Computed values

When an O atom (bonded to 3 Ga; 2.28 Å from the defect) at an O vacancy (charge +2; the missing O was bonded to 2 Ga and 2 Zn; nearest metals Ga at 2.1 Å, Zn at 2.2 Å, Ga at 2.4 Å, Ga at 3.5 Å and Zn at 3.5 Å) in amorphous Ga-Zn oxide (Ga:Zn = 2:1) is calculated with LAK on r²SCAN geometries (remark: such values missed their lab check; a learned potential made the glass; includes a lasting rearrangement of the glass), the ¹⁷O QCC (C_Q) is 3.89 MHz.
We ran GGA-PBEsol on random substitution of rhodium by nickel in rhodium aluminide (RhAl) [Pm-3m, no. 221] (Rh-site fraction 6%, overall site fraction 2.8/100) and found that its g(EF), electronic density of states per atom at the Fermi level is 0.36 states/(eV atom).
When Rh(100) with adsorbed C2H4 is calculated with detailed balance with unit sticking on r²SCAN+rVV10//rev-vdW-DF2 (remark: the same calculation in rev-vdW-DF2 missed its lab check on binding energies), the log10(kd/s⁻¹) for desorption at 200 °C is -1.2, the log10(kd/s⁻¹) for desorption at 300 °C is 1.8 and the log10(kd/s⁻¹) for desorption at 400 °C is 3.9.
When the gas-phase abstraction Cu(P(CH3)3)(acac) + Cl → Cu(CH3C(O)CHC(CH2)O)(P(CH3)3) + HCl (acac: acetylacetonate) is calculated with PW6B95-D3(BJ)//ωB97X-D3(BJ) (remark: the same calculation in ωB97M-V missed its lab check on transition metals' reaction enthalpies), the 298 K reaction enthalpy is -40.5 kJ/mol.
When an O atom (bonded to 3 Ga; 2.97 Å from the defect) at an O vacancy (charge 0; the missing O was bonded to 3 Ga; nearest metals Ga at 1.5 Å, Ga at 1.6 Å, Ga at 2.1 Å, Ga at 3.3 Å and Ga at 3.4 Å) in amorphous In-Ga oxide (In:Ga = 1:5) is calculated with HSE06 on r²SCAN geometries (remark: such values missed their lab check; a learned potential made the glass), the ¹⁷O QCC (C_Q) is 5.67 MHz.
When gaseous Mo(CO)(PMe3) (name: carbonyl(trimethylphosphine)molybdenum) is calculated with G0W0@ωB97X-D3(BJ)//ωB97X-D3(BJ) (remark: not checked against measurements), the binding energy of occupied level 13, counted from the highest, with levels of like energy grouped is 15.0 eV, the binding energy of occupied level 14, counted from the highest, with levels of like energy grouped is 15.4 eV, the binding energy of occupied level 15, counted from the highest, with levels of like energy grouped is 16.2 eV, the binding energy of occupied level 16, counted from the highest, with levels of like energy grouped is 17.9 eV, the binding energy of occupied level 17, counted from the highest, with levels of like energy grouped is 22.5 eV and the binding energy of occupied level 18, counted from the highest, with levels of like energy grouped is 24.4 eV.
When Ca on Zr's site next to a vacancy of O in monoclinic ZrO2 [P21/c] (charge +1, spin 1/2, on the O site with 3 Zr at a mean 2.09 Å, about C1 symmetry, nucleus: O with 2 Zr at 1.98 to 2.08 Å and 1 Ca at 2.27 Å, 2.83 Å from the atom with the most spin) is calculated with r²SCAN on HSE06 geometries (remark: this charge is never the stable one), the oxygen-17 quadrupole coupling constant (QCC) is 1.53 MHz and the ∫(ρ↑ − ρ↓) dV over the atom's Voronoi cell is 0.048 electrons.
When S interstitial migration in dinickel silicide (Ni2Si) [Pnma, no. 62] is calculated with PBEsol on rescaled r²SCAN geometries (remark: not checked against measurements; the small cell strains the interstitial, raising its energy; the small cell strains the saddle, raising its energy; an unconverged hop may be higher), the activation energy for migration in the (001) plane neglecting zero-point energy is 0.50 eV and the Em in the (001) plane (incl. r2SCAN ZPE) is 0.48 eV.
When polar orthorhombic (Pca21) Hf0.5Zr0.5O2 with Tm on 6.25% of the cation sites and compensating vacancies on 1.56% of the O sites (stress-free, one quasi-random Hf15Zr15Tm2O63 cell, single domain, axis 1 the long one and 3 along the polarization as counted from fluorite) is calculated with r2SCAN meta-GGA (remark: not checked against measurements), the piezoelectric tensor component d33 is -1.6 pm/V, the piezoelectric tensor component d31 is -2.8 pm/V, the piezoelectric tensor component d32 is -2.4 pm/V, the piezoelectric tensor component d15 is -3.0 pm/V, the piezoelectric tensor component d24 is 7.6 pm/V and the d33,f piezo coefficient of a clamped thin film (c-axis direction) is -3.18 pm/V.
We ran harmonic transition-state theory on rev-vdW-DF2 on the surface reaction Ir(CH2CHCH2)3_ads → Ir(CH2CHCH2)2(CH2CHCH)_ads + H_ads on Ir(111) with 5.6 × 10¹⁴ cm⁻² of preadsorbed NH (cell cross-section 1.61 nm^2) (remark: this method missed its lab check on clean surfaces' barriers; the layer has a lower arrangement that the search missed; the search may have missed a lower arrangement of the layer; may be too fast, as any rise to the separated fragments isn't counted) and found that its base-10 logarithm of the forward reaction rate constant in s⁻¹ at 200 °C is 6.0, its base-10 logarithm of the forward reaction rate constant in s⁻¹ at 300 °C is 7.2, its base-10 logarithm of the forward reaction rate constant in s⁻¹ at 400 °C is 8.0 and its log10 of the reactive sticking probability at 300 °C, assuming no blocking by the layer is -4.2.
When the Bi_{In} defect in bixbyite indium oxide [Ia-3, no. 206] (charge +1, spin 1/2, on the In site with 6 O at a mean 2.19 Å, about C2 symmetry, nucleus: In with 6 O at 2.15 to 2.20 Å, 3.89 Å from the atom with the most spin, mean of 2 alike) is calculated with PBEsol on HSE06 geometries (remark: the isotropic part lacks core polarization), the Fermi contact hyperfine parameter a of ¹¹⁵In is 42.0 MHz and the ¹¹⁵In dipolar hyperfine coupling T (A∥ = A_iso + 2T) is 1.20 MHz.
When the v_{O}-Ge_{Y} complex in bixbyite yttrium oxide (minimum-energy configuration at every charge state) is calculated with DD-r²SCAN (remark: its two charges lie on unlike sites or axes; not checked against measurements), the trap level Et − Ev (+/3+) is 3.44 eV, the rate of change with pressure of ET − EV for the (+3/+1) level is 2 meV/GPa and the pressure derivative of the (+3/+1) level depth below the conduction-band minimum is 27 meV/GPa.
We ran a mean-field microkinetic model on optB88-vdW//rev-vdW-DF2 (worse than guessing on published processes) on thermal ALD of TiSi on Si-terminated TiSi(210) (axes b < c < a) from Ti(N(CH3)2)3Cp, then SiH3CH3 (doses: 10 Pa for 2 s then 100 Pa for 10 s, with 5 s purges) (remark: this model missed its lab check; the model has no sink for the precursor's carbon, so any that stays limits growth; no growth of TiSi, with solid SiC favoured; that may be false, as this functional puts deposition too far uphill) and found that its net growth per cycle of silicon at a deposition temperature of 200 °C is 0.00 atoms/nm², its net growth per cycle of titanium at a deposition temperature of 200 °C is 0.00 atoms/nm², its net growth per cycle of silicon at a deposition temperature of 300 °C is 0.00 atoms/nm², its net growth per cycle of titanium at a deposition temperature of 300 °C is 0.00 atoms/nm², its net growth per cycle of silicon at a deposition temperature of 400 °C is 0.00 atoms/nm² and its net growth per cycle of titanium at a deposition temperature of 400 °C is 0.00 atoms/nm².
We ran r2SCAN meta-GGA on crystalline InP (F-43m) containing 6.25 Sc_In impurities per hundred In sites (1.2×10²¹ cm⁻³) (periodic doping with neutral atoms, cell held at the pristine r2SCAN+rVV10 size and shape) (remark: not checked against measurements) and found that its average linear lattice strain if the cell were allowed to relax is 0.047 %, its relative change in lattice parameter per unit dopant concentration is 0.38 Å³ and its calculated bandgap variation arising from impurity-induced lattice strain alone is -0.008 eV.
When the Au_{Si} defect in zinc-blende SiGe (alloy with ordered site occupancies, energetically preferred defect structure taken separately for each charge) is calculated with HSE06 hybrid DFT (remark: the spin is unsure; it may have changed its form; not checked against measurements), the CTL (0/-1) from the valence band edge at -1% strain, [110] uniaxial loading, most favourable orientation is 0.450 eV.
We ran ωB97X-D3(BJ) on the gas-phase protolysis Ni(EtCp)2 + CH3OH → Ni(CH3O)(EtCp) + EtCpH (EtCpH: 1-ethylcyclopentadiene) and found that its r(Ni–C) of the reacting bond in the first reactant is 2.18 Å, its BO_Mayer(Ni–C) of the reacting bond in reactant 1 is 1.85, its Hirshfeld atomic charge on nickel in reactant 1 is 0.22 e, its R_H–O (reacting bond in reactant 2) is 0.96 Å and its MBO of the reacting H–O bond in reactant 2 is 0.98.